* In7N2P5 (R3m, No. 160): SevenNet-l3i5 (machine-learned potential) Hill shear modulus 30.11 GPa, Young's modulus (Voigt–Reuss–Hill average) 77.68 GPa, stiffness matrix element C11 98.21 GPa, stiffness matrix element C12 37.58 GPa, stiffness matrix element C13 39.93 GPa, stiffness matrix element C33 128.5 GPa
* CuTl3As2Se2 (P-4m2): PBEsol Hill shear modulus 18.25 GPa, Young's modulus (Voigt–Reuss–Hill average) 48.85 GPa, stiffness matrix element C11 82.03 GPa, stiffness matrix element C12 28.36 GPa, stiffness matrix element C13 42.80 GPa, stiffness matrix element C33 62.55 GPa